{"compound": "W₄CoB", "space_group": "I422, No. 97", "system": "(001) surface plane", "method": "r2SCAN meta-GGA", "surface energy [J/m2]": 3.23}
{"compound": "Ag₅PTe₄", "space_group": "Cmc2₁, No. 36", "method": "r2SCAN+rVV10", "density [g/cm³]": 6.90, "energy above competing phases [meV/atom]": 68, "cohesive energy [eV/atom]": 2.94}
{"compound": "Pd₃Pb₂S₂", "space_group": "R-3m, No. 166", "method": "r2SCAN meta-GGA", "density [g/cm³]": 9.09, "energy above competing phases [meV/atom]": 9, "cohesive energy [eV/atom]": 3.89, "states at Fermi level [per eV per atom]": 0.26, "expt.": "Pd3Pb2S2 (laflammeite, monoclinic): density 9.41 g/cm³ (natural mineral, calculated from X-ray cell)"}
{"compound": "CsKFe₂Se₄", "space_group": "C2, No. 5", "method": "r2SCAN meta-GGA", "net magnetic moment [μB/atom]": 0.00}
{"compound": "Mg(N₃)₂", "space_group": "P-4n2, No. 118", "method": "r2SCAN meta-GGA", "net magnetic moment [μB/atom]": 0.00}
{"compound": "AgAlP₂Se₆", "space_group": "P-31c, No. 163", "method": "r2SCAN+rVV10", "volume [Å³/atom]": 23.5}
{"compound": "MgPd", "space_group": "P4/mmm", "method": "GGA-PBE", "formation energy [eV/atom]": -0.72}
{"compound": "CsK2Zn3As3", "space_group": "P63/mcm", "method": "r2SCAN+rVV10", "volume [Å³/atom]": 27.5}
{"compound": "Co₅Se₄I₂", "space_group": "P-3m1, No. 164", "method": "r2SCAN+rVV10", "net magnetic moment [μB/atom]": 0.00}
{"compound": "LaRh₃Be₂", "space_group": "P6/mmm, No. 191", "method": "r2SCAN meta-GGA", "formation energy [eV/atom]": -0.69}
{"compound": "Lu2CSe", "space_group": "R-3m", "method": "HSE06 hybrid DFT", "theoretical least direct gap [eV]": 0.91}
{"compound": "Gd₃TlN", "space_group": "Pm-3m, No. 221", "method": "r2SCAN meta-GGA", "shear modulus [GPa]": 58.1, "Young's modulus [GPa]": 143}